Simulation summary

* ordered In0.5Ga0.375Al0.125N in Cmm2, Si on the In site (SiIn) (site 3 of 3), 1 in 8: r²SCAN energy of substitution -1.47 eV
* Y2IrNi3As4 in P-4m2: LDA density of states within about 0.4 eV of the Fermi energy 0.497 states/eV per atom
* iron monoaluminide in Pm-3m, Cd on the Al site (CdAl), 1 in 16: r²SCAN+rVV10 (remark: doubtful: the cells may be in different spin or electronic states, so their differences needn't come from the stated change) density of states within about 0.4 eV of the Fermi energy 0.917 states/eV per atom, electron spin polarization in an energy window around EF -62.68 %, net spin magnetic moment per cell 34.13 μ_B, largest local spin magnetic moment μ_spin 2.576 μ_B
* B1 lead selenide, Ta on the Pb site (TaPb), 1 in 16: r²SCAN+rVV10 (remark: doubtful: the moment doesn't fit the electron count, so bands are partly filled on this k-mesh) net spin magnetic moment per cell 2.738 μ_B, largest local spin magnetic moment μ_spin 1.424 μ_B